DFT-LDA run on TiSSe (space group I212121, no. 24), +2% uniaxial strain along [010] finished: harmonic average of the effective mass of holes over crystal directions = 0.678 m_e, strain energy per atom = 0.253 meV atom⁻¹, tension-positive uniaxial stress = 0.406 GPa